Simulation summary

Task: estimate the r2SCAN result for B5AlP4As2 (space group P3m1, no. 156).
Answer: mean density of states in a window of roughly ±0.4 eV centred on EF 0.055 states/eV per atom

Task: estimate the PBEsol result for BaWO3 (space group Pm-3m, no. 221).
Answer: mean density of states in a window of roughly ±0.4 eV centred on EF 0.334 states/eV per atom

Task: estimate the HSE06 result for In4NSb2As (space group Cm).
Answer: mean density of states in a window of roughly ±0.4 eV centred on EF 0.086 states/eV per atom

Q: What does PBEsol+SOC give for fluorite-type LuH2 (space group Fm-3m)?
A: The mean density of states in a window of roughly ±0.4 eV centred on EF is 0.196 states/eV per atom.

Q: What does r2SCAN give for Ti2Cr2CN (space group Imma, no. 74)?
A: The mean density of states in a window of roughly ±0.4 eV centred on EF is 0.457 states/eV per atom, the max. Γ phonon freq. (computed cell) is 673.9 1/cm and the ΔH_mix relative to TiCrN (P4/nmm) and TiCrC (P4/nmm) is -6.857 meV/atom.

Q: What does AM05 give for Mg2Ge (space group Pnma)?
A: The mean density of states in a window of roughly ±0.4 eV centred on EF is 0.210 states/eV per atom.

Q: What does LDA give for MnFeNi4Cu2N2 (space group I4/mmm, no. 139) (remark: not the ground state)?
A: The mean density of states in a window of roughly ±0.4 eV centred on EF is 0.907 states/eV per atom, the spin polarization near EF is -28.90 % and the largest on-site spin moment is 2.858 μB.

Q: What does PBEsol give for Sb4Al4NAs7 (space group R3m, no. 160)?
A: The mean density of states in a window of roughly ±0.4 eV centred on EF is 0.339 states/eV per atom.

Q: What does r2SCAN give for ordered Ta0.5Nb0.5N (space group P-6, no. 174)?
A: The mean density of states in a window of roughly ±0.4 eV centred on EF is 0.147 states/eV per atom.

Q: What does r²SCAN+rVV10 give for cubic perovskite PbMoO3 (space group Pm-3m)?
A: The mean density of states in a window of roughly ±0.4 eV centred on EF is 0.443 states/eV per atom.

Q: What does optB86b-vdW give for ordered Sn0.5Ge0.5MoO4 (space group Imm2, no. 44) (remark: not the ground state)?
A: The mean density of states in a window of roughly ±0.4 eV centred on EF is 0.287 states/eV per atom, the spin polarization near EF is 24.68 % and the largest on-site spin moment is 1.713 μB.

Task: estimate the PBEsol result for NbPd2Zn (space group I4/mmm, no. 139).
Answer: mean density of states in a window of roughly ±0.4 eV centred on EF 0.805 states/eV per atom, G_VRH 49.94 GPa, polycrystalline Young's modulus (Hill) 138.0 GPa, max. Γ phonon freq. (computed cell) 237.4 1/cm and Hill-averaged Poisson ratio 0.382

Q: What does optB86b-vdW give for ordered Mg0.25Zn0.75ZrBi (space group I4mm, no. 107)?
A: The mean density of states in a window of roughly ±0.4 eV centred on EF is 0.488 states/eV per atom.

Task: estimate the r2SCAN result for Ca2RuGa3 (space group R-3m, no. 166).
Answer: mean density of states in a window of roughly ±0.4 eV centred on EF 0.554 states/eV per atom

Task: estimate the r²SCAN+SOC result for ordered Ba0.5Sr0.5LaPt4 (space group Immm, no. 71).
Answer: mean density of states in a window of roughly ±0.4 eV centred on EF 0.592 states/eV per atom

Task: estimate the AM05 result for LaIn2 (space group Imma, no. 74) (remark: doubtful: the average over energy may be far from the value at the Fermi level itself, and can even change the other way).
Answer: mean density of states in a window of roughly ±0.4 eV centred on EF 0.669 states/eV per atom